First-principles data

According to EAM (force field), alpha-Al (uniaxial strain ε = -2% along [111]) has an elastic strain energy of 2.170 meV/atom and a stress along the uniaxial loading direction (positive for tension) of -2.293 GPa.
According to CHGNet 0.3.0 (machine-learned potential), CdZnW2O8 (P2) (+1% uniaxial strain along [010]) has an elastic strain energy of 0.283 meV/atom and a stress along the uniaxial loading direction (positive for tension) of 0.733 GPa.
According to rev-vdW-DF2, WMoS₂Te₂ (#187) (-0.5% equibiaxial strain in (101̄0)) has an elastic strain energy of -0.025 meV/atom and a half-trace of the in-plane stress tensor (compression negative) of -0.271 GPa.
According to MACE-MPA-0 (machine-learned potential), ε-Ti₂N (#136) (uniaxial strain ε = +1.5% along [100]) has an elastic strain energy of 1.771 meV/atom and a stress along the uniaxial loading direction (positive for tension) of 3.030 GPa.
At the SevenNet-0 (machine-learned potential) level, NaCl-type SrTe (under uniaxial strain of +2.4% in the [001] direction, other dimensions fixed) shows an elastic strain energy of 3.582 meV/atom and a stress along the uniaxial loading direction (positive for tension) of 1.195 GPa.
According to MACE-MPA-0 (machine-learned potential), ZnS (P63mc) (+1.5% biaxial strain in the (0001) plane) has an elastic strain energy of 4.091 meV/atom and a half-trace of the in-plane stress tensor (compression negative) of 2.112 GPa.
According to DFT-PBEsol, Li₈HfO₆ (#148) (+1.2% equibiaxial strain in (112̄0)) has an elastic strain energy of 1.466 meV/atom and a half-trace of the in-plane stress tensor (compression negative) of 2.377 GPa.
According to DFT-PBE, ordered Si₂.₅Ge₀.₅C₂ (#82) (+1% equibiaxial strain in (001)) has an elastic strain energy of 2.462 meV/atom and a half-trace of the in-plane stress tensor (compression negative) of 3.190 GPa.
According to DFT-PBEsol, Sr₂TiCoO₆ (#123) (uniaxial strain ε = +3% along [001]) (remark: doubtful) has an elastic strain energy of 6.019 meV/atom.
According to PET-MAD-S 1.6 (machine-learned potential), YLuO₃ (#156) (-1% equibiaxial strain in (112̄0)) has an elastic strain energy of 1.621 meV/atom and a half-trace of the in-plane stress tensor (compression negative) of -2.015 GPa.
According to PET-OMAD-S+D3(BJ) (machine-learned potential), InGaCdO₄ (#160) ([11̄00]–[112̄0] shear strain: +2.25%) has an elastic strain energy of 0.803 meV/atom and a shearing stress of 0.929 GPa.
According to MACE-MPA-0 (machine-learned potential), TaNb3N4 (Imm2) (-1.2% biaxial strain in the (001) plane) has an elastic strain energy of 6.514 meV/atom and a half-trace of the in-plane stress tensor (compression negative) of -8.067 GPa.
According to EAM (force field), Pt₃NiAl₄ (#146) (+1.2% equibiaxial strain in (0001)) has an elastic strain energy of 1.480 meV/atom and a half-trace of the in-plane stress tensor (compression negative) of 1.388 GPa.
At the DFT-PBE level, Na₂CaOF₂ (#123) (under uniaxial strain of +1% in the [001] direction, other dimensions fixed) shows an elastic strain energy of 0.742 meV/atom and a stress along the uniaxial loading direction (positive for tension) of 1.370 GPa.
At the SevenNet-l3i5+D3(BJ) (machine-learned potential) level, half-Heusler ScPdSb (+0.75% equibiaxial strain in (110)) shows an elastic strain energy of 1.025 meV/atom and a half-trace of the in-plane stress tensor (compression negative) of 1.034 GPa.
At the DFT-PBEsol level, NiFe (C2/m) (-1.5% biaxial strain in the (001) plane) (remark: doubtful) shows an elastic strain energy of 5.498 meV/atom.
At the DFT-PBEsol level, TaNbRu2 (P4mm) (+1.5% biaxial strain in the (110) plane) (remark: doubtful) shows an elastic strain energy of 6.873 meV/atom.
According to rSCAN, GaAlAsSb (#156) ((0001) in-plane biaxial strain of -1.5%, no out-of-plane cell relaxation) has an elastic strain energy of 6.064 meV/atom and a half-trace of the in-plane stress tensor (compression negative) of -2.433 GPa.
According to PET-OMat-S (machine-learned potential), ordered ZnS₀.₇₅Se₀.₂₅ (#156) (uniaxial strain ε = +1% along [112̄0]) has an elastic strain energy of 0.559 meV/atom and a stress along the uniaxial loading direction (positive for tension) of 0.838 GPa.
According to MEAM (force field), Mn₂FeCo (#47) (+1% equibiaxial strain in (001)) (remark: doubtful: it relaxed to a cell whose proportions differ from the given one's by over 8%) has an elastic strain energy of 2.156 meV/atom and a half-trace of the in-plane stress tensor (compression negative) of 2.869 GPa.
At the PET-OMat-S (machine-learned potential) level, Pb2Ge2Se3Te3 (Cm) (+4.5% uniaxial strain along [010]) shows an elastic strain energy of 3.714 meV/atom and a stress along the uniaxial loading direction (positive for tension) of 0.935 GPa.
According to GFN1-xTB (tight binding), Al₃P₂As (#156) (uniaxial strain ε = -0.75% along [0001]) has an elastic strain energy of 0.432 meV/atom and a stress along the uniaxial loading direction (positive for tension) of -0.862 GPa.
At the DFT-PBEsol level, SnSi₆C₇ (#160) (uniaxial strain ε = +2.4% along [0001]) shows an elastic strain energy of 9.426 meV/atom and a stress along the uniaxial loading direction (positive for tension) of 11.28 GPa.
According to DFT-r2SCAN, a freestanding sheet of SnMoSe₄ (uniaxially strained in-plane by +2.4%, normal to a shortest lattice vector) (remark: doubtful) has an elastic strain energy of 4.326 meV/atom.
According to DFT-PBEsol, cubic WO₃ (+0.8% equibiaxial strain in (001)) has an elastic strain energy of 3.383 meV/atom and a half-trace of the in-plane stress tensor (compression negative) of 5.236 GPa.
According to DFT-PBEsol, MgBi₂TiO₆ (#148) ((0001) in-plane biaxial strain of +3%, no out-of-plane cell relaxation) has an elastic strain energy of 17.40 meV/atom and a half-trace of the in-plane stress tensor (compression negative) of 7.492 GPa.
At the DFT-PBE level, SrCeO₃ (#156) (+0.8% equibiaxial strain in (0001)) shows an elastic strain energy of 1.212 meV/atom and a half-trace of the in-plane stress tensor (compression negative) of 1.725 GPa.
At the SevenNet-l3i5 (machine-learned potential) level, a freestanding sheet of AuBr (under an in-plane biaxial strain of +2%) (remark: doubtful: it relaxed to a cell whose proportions differ from the given one's by over 8%) shows an elastic strain energy of 1.807 meV/atom and a mean in-plane 2D stress (positive = tensile) of 0.272 N/m.
At the DFT-PBEsol level, ordered CdSe₀.₅Te₀.₅ (#160) (-1% equibiaxial strain in (0001)) shows an elastic strain energy of 1.717 meV/atom and a half-trace of the in-plane stress tensor (compression negative) of -0.780 GPa.
At the DFT-PBE level, a freestanding sheet of CdI₂ (under an in-plane biaxial strain of +2%) shows an elastic strain energy of 4.002 meV/atom and a mean in-plane 2D stress (positive = tensile) of 0.587 N/m.
At the Stillinger-Weber (force field) level, zinc-blende GaN (F-43m) (+3% biaxial strain in the (001) plane, other dimensions held) shows an elastic strain energy of 29.09 meV/atom and a half-trace of the in-plane stress tensor (compression negative) of 12.86 GPa.
According to Stillinger-Weber (force field), ordered Cd₀.₅Hg₀.₅Se (#115) ((001) in-plane biaxial strain of -4.5%, no out-of-plane cell relaxation) has an elastic strain energy of 44.83 meV/atom and a half-trace of the in-plane stress tensor (compression negative) of -6.198 GPa.